DFT results

Within HSE06, Ge2Si (#141) (+1% biaxial strain in the (110) plane) is found to have a calculated minimum direct band gap of 1.064 eV.

Within PBEsol, Si3GeO8 (R-3) is found to have a V/N of 7.7 Å³/atom.

ordered In0.5Al0.5N (#156) (+0.5% uniaxial strain along [0001]) was studied in PBEsol, where its cell parameter a equals 3.303 Å, its unit-cell parameter c equals 5.476 Å, its theoretical density equals 5.450 g cm⁻³, its nearest-neighbor distance averaged over all atoms equals 1.956 Å, its shortest bond length from Al to its first coordination sphere equals 1.870 Å and its distance from aluminum to the furthest atom in its first coordination sphere equals 1.985 Å.

Within r²SCAN, Fr3CsPt2H4 (#38) (+1.5% biaxial strain in the (100) plane) is found to have a V/N of 28.2 Å³/atom.

Within r²SCAN, ordered AlSb0.5As0.5 (#115) (1 + 1 superlattice) is found to have a V/N of 26.0 Å³/atom.

Within r2SCAN+SOC, B2 cobalt monosilicide (+6.75% shear strain between [001] and [110]) is found to have a density of states N(E) averaged over approximately EF ± 0.2 eV of 0.566 states/eV per atom, a max. atomic spin moment ms of 0.920 μ_B and a largest orbital moment magnitude on any atom of 0.017 μ_B.

LiScI4 (#10) was studied in optB88-vdW, where its V/N equals 35.1 Å³/atom.

Within HSE06, Zr2Cr3Ir (#166) (on the lattice of Zr2V3Ir) is found to have a lowest zone-centre optic mode frequency (negative when imaginary) of 61.60 cm^-1.